According to r2SCAN, a neutral aluminum vacancy defect in Ga₂AlBAs₄ (space group R3m) (72-atom supercell) has an average outward movement of the atoms coordinating the defect site of -0.273 Å and a maximum host-atom displacement of 0.283 Å.

At the PBEsol level, neutral gold on the thorium site in K₂ThAu₂Te₄ (space group C2/m) (36-atom supercell) shows an average outward movement of the atoms coordinating the defect site of -0.104 Å and a maximum host-atom displacement of 0.755 Å.

At the r2SCAN level, a neutral germanium vacancy defect (site 1 of 2) in Nb₅SnGe₂ (space group Fmmm) (32-atom supercell) shows an average outward movement of the atoms coordinating the defect site of -0.068 Å and a maximum host-atom displacement of 0.137 Å.

At the r2SCAN level, a neutral niobium vacancy defect (site 2 of 3) in ordered Ta₀.₃₇₅Nb₀.₆₂₅ (space group P4/mmm) (32-atom supercell) shows an average outward movement of the atoms coordinating the defect site of -0.029 Å and a maximum host-atom displacement of 0.051 Å.

At the r2SCAN level, a neutral S vacancy (site 2 of 4) in CdZnS2 (space group Cm) (32-atom cell) shows an average outward movement of the atoms coordinating the defect site of -0.287 Å and a maximum host-atom displacement of 0.588 Å.

At the r2SCAN level, a neutral cobalt vacancy defect (site 1 of 2) in NbW₂MoCo₈ (space group P4̄m2) (24-atom supercell) shows an average outward movement of the atoms coordinating the defect site of -0.111 Å and a maximum host-atom displacement of 0.171 Å.

According to r2SCAN+D3(BJ), neutral tin on the sulfur site (site 8 of 8) in Hf₂TiSnS₈ (space group P3m1) (36-atom supercell) has an average outward movement of the atoms coordinating the defect site of 0.040 Å and a maximum host-atom displacement of 0.217 Å.

At the r2SCAN level, a neutral tin vacancy defect in MgZn₃Sn₂O₈ (space group C2/m) (28-atom supercell) shows an average outward movement of the atoms coordinating the defect site of 0.211 Å and a maximum host-atom displacement of 0.284 Å.

At the r2SCAN level, a neutral hafnium vacancy defect (site 2 of 2) in Sc₃InHf₂N₆ (space group Pm) (24-atom supercell) shows an average outward movement of the atoms coordinating the defect site of 0.166 Å and a maximum host-atom displacement of 0.200 Å.

According to r2SCAN, a neutral carbon vacancy defect (next to 6 Ti) in Ti₂MoC₂Si (space group P6₃mc) (48-atom supercell) has an average outward movement of the atoms coordinating the defect site of 0.066 Å and a maximum host-atom displacement of 0.075 Å.

At the HSE06 level, a neutral S vacancy in LiTlSSe (space group I212121) (32-atom cell) shows an average outward movement of the atoms coordinating the defect site of 0.097 Å and a maximum host-atom displacement of 0.670 Å.

At the r2SCAN level, a neutral beryllium vacancy defect (site 2 of 2) in C14 Be₂W (space group P6₃/mmc) (36-atom supercell) shows an average outward movement of the atoms coordinating the defect site of -0.003 Å and a maximum host-atom displacement of 0.036 Å.

At the r2SCAN level, a neutral fluorine vacancy defect in Fr₂RbGaF₆ (space group Fm3̄m) (30-atom supercell) shows an average outward movement of the atoms coordinating the defect site of -0.062 Å and a maximum host-atom displacement of 0.070 Å.

According to r2SCAN, a neutral oxygen vacancy defect in NaTlO₂ (space group P6₃/mmc) (32-atom supercell) has an average outward movement of the atoms coordinating the defect site of 0.055 Å and a maximum host-atom displacement of 0.379 Å.

According to PBEsol, a neutral cobalt vacancy defect (next to 4 Co, 6 Ni and 2 Ru) in RuCo₄Ni₃ (space group Pmmm) (32-atom supercell) has an average outward movement of the atoms coordinating the defect site of -0.021 Å and a maximum host-atom displacement of 0.082 Å.

At the r2SCAN level, neutral calcium on the copper site (5-fold site) in CaCu₂P₂ (space group P4/nmm) (30-atom supercell) (remark: doubtful: the cell, or its vacuum, may be too small for this result) shows an average outward movement of the atoms coordinating the defect site of 0.345 Å and a maximum host-atom displacement of 0.453 Å.